Calculated properties

We ran BLYP on a thin (100)-oriented layer of zirconia (approximately 9 Å thick, with Hf on the outermost Zr sites) and found that its conduction band minimum below the vacuum level is 2.13 eV.
We ran PBEsol on a (112̄0)-oriented rhombohedral CaPbTe₂ surface (space group R3̄m) (9.0 Å slab) and found that its conduction band minimum below the vacuum level is 3.31 eV.
We ran LDA on a sheet of HfSn2Se6 (space group C2/m) (2 layers) and found that its conduction band minimum below the vacuum level is 5.87 eV.
When a (100)-oriented orthorhombic ordered Mg₀.₂₅Zn₀.₇₅S surface (space group Pmn2₁) (7.7 Å slab) is calculated with PBEsol, the conduction band minimum below the vacuum level is 3.39 eV.
When a (112̄0)-oriented rhombohedral ordered InP₀.₅Sb₀.₅ surface (space group R3m) (6.6 Å slab) is calculated with PBEsol, the conduction band minimum below the vacuum level is 4.60 eV.
We ran HSEsol on the (001) surface of low cristobalite (silica) (8.9 Å slab) and found that its conduction band minimum below the vacuum level is 4.11 eV. As measured, SiO2 (amorphous) has an electron affinity of 0.9 eV (298 K).
We ran PBE on a (112̄0)-oriented trigonal AgCuCl₂ surface (space group P3m1) (5.9 Å slab) and found that its conduction band minimum below the vacuum level is 4.04 eV.
When a (010)-oriented orthorhombic zinc monoarsenide surface (space group Pbca) (3.7 Å slab) is calculated with vdW-DF2, the conduction band minimum below the vacuum level is 3.73 eV.
We ran PBE on a (001)-oriented rutile germanium dioxide surface (7.2 Å slab) and found that its conduction band minimum below the vacuum level is 6.39 eV.
When a sheet of HfSTe (under +2% of biaxial strain in its plane) is calculated with LDA (remark: doubtful), the conduction band minimum below the vacuum level is 4.94 eV.
We ran HSE06@PBE on a 2D form of orthorhombic Sb₂AsClBr₂ (space group Pmn2₁) (number of layers: 1) (remark: doubtful: the cell's symmetry or starting geometry may have kept it from a lower structure) and found that its conduction band minimum below the vacuum level is 4.26 eV.
We ran HSE06 on a (110)-oriented c-silicon surface (13.6 Å film with H-terminated surfaces) and found that its conduction band minimum below the vacuum level is 3.49 eV.
When the (001) surface of rutile MgF2 (space group P42/mnm) (4.6 Å film) is calculated with WC, the conduction band minimum below the vacuum level is 1.82 eV.
We ran HSE06@PBE on a sheet of Bi2Sb2STe5 (space group Pm) (3 layers) (remark: doubtful) and found that its conduction band minimum below the vacuum level is 4.72 eV.
When a 2D form of monoclinic ordered MoS₁.₅Se₀.₅ (space group Pm) (2 layers thick) is calculated with PBE+D3(BJ) (remark: doubtful), the conduction band minimum below the vacuum level is 4.17 eV.
We ran HSE06@PBE on a 2D form of 2H epsilon-gallium selenide (2 layers thick) and found that its conduction band minimum below the vacuum level is 3.60 eV. Experimentally, GaSe (phase not stated) has an electron affinity of 3.35 eV.